Calculated properties

- monoclinic PtPdAs4 [P21/c, monoclinic]: PET-OMAD-S (machine-learned potential) heat of formation -0.4 eV per atom
- rhombohedral IrKS2 [R-3m, rhombohedral]: DFT (r2SCAN) heat of formation -0.9 eV per atom
- Hf2PdAu [Fm-3m]: PET-OMat-S (machine-learned potential) heat of formation -0.5 eV per atom
- triclinic CsSiSe3 [P-1, triclinic]: hybrid DFT (HSE06) heat of formation -0.8 eV per atom
- rhombohedral CsPS2 [R-3m, rhombohedral]: vdW-DF-C09 heat of formation -0.7 eV per atom
- hexagonal Ga5CuZr3 [P-62m, hexagonal]: vdW-DF-cx (remark: doubtful: it includes the strain energy of another functional's geometry) heat of formation -0.5 eV per atom
- tetragonal In2NaRbSi2 [P4mm, tetragonal]: DFT (r2SCAN) heat of formation 0.0 eV per atom
- HfSn4Se10 [P-3m1]: optB88-vdW (remark: doubtful: it includes the strain energy of another functional's geometry) heat of formation -0.6 eV per atom
- hexagonal SnMo4GeC2 [P-6m2, hexagonal]: hybrid DFT (HSE06) (remark: doubtful: it includes the strain energy of another functional's geometry) heat of formation 0.0 eV per atom
- Nb4VCrC2N4 [Cm]: hybrid DFT (HSE06) heat of formation -0.7 eV per atom
- Ba2ZnWO6 [Fm-3m]: hybrid DFT (HSE06) heat of formation -2.5 eV per atom
- triclinic AsP3O4F4 [P1, triclinic]: r²SCAN+D3(BJ) (remark: doubtful: it relaxed to a cell whose proportions differ from the given one's by over 8%) heat of formation -1.9 eV per atom
- tetragonal zinc silicate (Zn2SiO4) [I-42d, tetragonal]: DFT (LDA) (remark: doubtful: it includes the strain energy of another functional's geometry) heat of formation -2.3 eV per atom; vs observed: Zn2SiO4 (R-3): formation enthalpy -391.3 kcal/mol (298 K)
- BaPbSe2 [R-3m]: DFT (PBEsol) heat of formation -1.3 eV per atom
- monoclinic SnGeSi [C2/m, monoclinic]: vdW-DF-cx (remark: doubtful: it includes the strain energy of another functional's geometry) heat of formation 0.1 eV per atom
- trigonal SnCdPbTe3 [P3m1, trigonal]: DFT (PBEsol) heat of formation -0.3 eV per atom